1. Pca2₁ Hf0.5Zr0.5O2 with Mg on 6.25% and W on 6.25% of the cation sites, zero stress, single Hf14Zr14Mg2W2O64 SQS cell, homogeneous polarization switching with polar and spacer layers interchanged: r2SCAN+rVV10 mean anion displacement between the two polarization states, relative to the cations 0.554 Å, anion effective charge Z_eff averaged over its displacement -1.98 e
2. ScF3(100) at its fivefold site, reaction ScI2* + F* → Sc vacancy + ScFI2(g) at a top Sc atom (originally bonded to 5 F), in-plane supercell area: 1.62 nm2: ωB97M-V//r2SCAN+rVV10 (remark: not checked against measurements; a state may be metastable; includes a rearrangement of the surface; the vacancy's form may be peculiar to r2SCAN+rVV10) energy required for desorption of the etch product 5.82 eV
3. amorphous Ga-Zn oxide (Ga:Zn = 2:1), Ga atom (with a share of the trapped electrons; neighbours O at 1.90, 1.92 and 1.94 Å; nearest metal Zn at 2.35 Å; 1.39 Å from the defect) at an O vacancy with one H 4.1 Å away (charge -1; as H on metal; the missing O was bonded to 2 Ga and 1 Zn; the metals nearest to the vacant site are Zn at 1.3 Å, Ga at 1.4 Å, Ga at 2.5 Å, Ga at 3.3 Å and Ga at 3.7 Å): LAK ΔSCF on r2SCAN geometries (remark: not checked against measurements; a learned potential made the glass; metals trap two of the electrons; includes a lasting rearrangement of the glass; without the cell's charged background, about 0.2 eV higher per unit of positive charge) ΔBE(Ga 2p) relative to the Ga mean in the defect-free film -1.04 eV
4. half a monolayer of O in threefold-hollow sites on Mo(110), 2×1, band of the bend of SH bonded to three Mo (the higher in wavenumber of 2 such; one mode per cell) at the reacting site after the step H2S → SH* + H* (H2S dissociates at a bond to H), slab model with a cell area of 1.1 nm²: PBEsol (remark: such values missed their lab check in r2SCAN+rVV10; the product may have lower forms) harm. freq. 531 1/cm
5. diffusion of the pair of substitutional Ni and a vacancy on Si sites in bulk C54 TiSi2: RPBE (remark: not checked against measurements) E_mig 0.78 eV
6. AlCpI2 adsorbed on Al-terminated NiAl(100): detailed balance with unit sticking on optB88-vdW//rev-vdW-DF2 (remark: the same calculation in rev-vdW-DF2 missed its lab check on binding energies; an adsorbate's ring lies on the surface, and has nearly left its metal) log10(k_d/s⁻¹) for desorption at 200 °C -19.4, log10(k_d/s⁻¹) for desorption at 300 °C -12.6, log10(k_d/s⁻¹) for desorption at 400 °C -7.8
7. the reaction AlH3(N(CH3)3)* → AlH2(N(CH3)3)* + H* on Al-terminated θ-CuAl2(001) precovered with 2.2 Me-amd per nm², 1.83 nm² cell, Me-amd: N,N'-dimethylacetamidinate: RPBE//rev-vdW-DF2 (remark: the layer has a lower arrangement that the search missed; the layer rearranges into a higher form than its reference, and a lower one may exist) E_a,app (from the gas-phase reactant) 1.16 eV
8. bare Ag(111), reaction W(CO)6 → W(CO)5* + CO* (dissociative adsorption), 1.15 nm² cell: RPBE//r2SCAN+rVV10 (remark: r2SCAN+rVV10 missed its lab check on barriers) E_a (relative to the adsorbed state) 1.95 eV, ΔE‡ measured from the infinitely separated reactants 2.31 eV, reverse barrier 0.70 eV, ΔE‡_overall, largest rise from any state to a subsequent one 2.31 eV
9. o-HfO2 (Pca21), N-on-O substitution next to a N-on-O substitution (N_O–N_O), most stable configuration of each charge state: DD-r2SCAN (remark: not checked against measurements) relaxation volume at charge +3, Fermi level at the top of the valence band 11.1 Å³, trace of the relaxation volume tensor for q = +3, E_F at the CBM 16.5 Å³
10. amorphous In-Ga-Zn oxide (In:Ga:Zn = 3:2:1), O atom (bonded to 1 In and 2 Ga; to 2 In and 2 Ga without the defect; 2.50 Å from the defect) at interstitial H (charge -1; as a hydroxyl; nearest metals In at 2.6 Å, Ga at 2.6 Å, In at 2.6 Å, In at 2.6 Å and Ga at 2.9 Å): r2SCAN (remark: not checked against measurements; a learned potential made the glass; it may ionize in a larger cell; metals trap two of the electrons, and in HSE06 such forms are almost never as stable as charge +1; without the cell's charged background, about 0.2 eV higher per unit of positive charge; with the core hole its sign may differ) initial-state O 1s core-level shift (CLS) from the mean O binding energy in the defect-free film 0.69 eV, initial-state contribution to the O 1s binding energy shift, referenced to the same atom with no defect present -0.67 eV
11. As2Se3 glass, reaction As-As + HF → As-F + H-As of one molecule with one As-As bond, lowest identified by screening such bonds: r2SCAN+rVV10 (remark: this method missed its lab check on reaction energies; a learned potential made the glass) reaction energy ΔE referenced to the isolated molecule and the bare glass, negative if favorable -0.07 eV
12. polar tetragonal (P4mm) PbZr0.5Ti0.5O3(001) slab between the (001) faces of two short-circuited copper electrodes, 16 cation planes thick, ending in (Zr,Ti)O2 below and PbO above, ordered alloy, fcc Cu strained to fit the film, single domain, polarized toward the top interface, planes counted from the interface that the polarization points away from: r2SCAN+rVV10 (remark: not checked against measurements) out-of-plane polar displacement of cations relative to anions in cation layer 7 0.35 Å, out-of-plane polar displacement of cations relative to anions in cation layer 8 0.47 Å, out-of-plane polar displacement of cations relative to anions in cation layer 9 0.35 Å, out-of-plane polar displacement of cations relative to anions in cation layer 10 0.47 Å, out-of-plane polar displacement of cations relative to anions in cation layer 11 0.35 Å, out-of-plane polar displacement of cations relative to anions in cation layer 12 0.46 Å
13. HfZrO4 (Pc), Y on Zr's site next to a vacancy of O, polar orthorhombic phase, Hf and Zr in alternate (001) planes, charge 0, spin 1/2, on the O site with 1 Hf and 2 Zr at a mean 2.11 Å, about C1 symmetry, nucleus: O with 2 Hf at 2.04 to 2.13 Å and 1 Zr at 2.17 Å, 2.13 Å from the atom with the most spin: HSE06 oxygen-17 hyperfine interaction tensor eigenvalue closest to zero -5.99 MHz, oxygen-17 hyperfine interaction tensor eigenvalue with the middle absolute value -6.14 MHz, largest-magnitude principal value of the ¹⁷O hyperfine tensor -11.6 MHz, core contribution to the ¹⁷O Fermi contact term 1.04 MHz
14. 2-atom Mg cluster on CH3-terminated Si(111), with one CH3 per top-layer Si atom, lowest-energy non-flat-lying structure: r2SCAN+rVV10 shortest Mg-Mg bond length in the cluster 3.53 Å, minimum distance to surface H atoms 3.59 Å, net Bader charge of the cluster 0.05 e, m_s of the cluster (Hirshfeld, net) 0.0 μB, cluster/support interaction energy with the isolated cluster kept at its adsorbed geometry (positive for attraction) 0.13 eV
15. indium oxide In2O3 (Ia-3), cubic bixbyite under relaxed (011)[100] shear: r2SCAN strain normal to the shear plane at 21% shear strain 0.9 %, strain normal to the shear plane at 22.8% shear strain 1.3 %, strain normal to the shear plane at 24.5% shear strain 2.1 %, strain normal to the shear plane at 28% shear strain 4.5 %
16. ZrSiO4 (I41/amd), Y-on-Zr substitution next to an Y-on-Zr substitution (Y_Zr–Y_Zr), charge -1, spin 1/2, about Cs symmetry, nucleus: Si with 4 O at 1.58 to 1.68 Å, 1.68 Å from the atom with the most spin: DD-PBE0 on HSE06 geometries local spin population from Voronoi analysis -0.013 electrons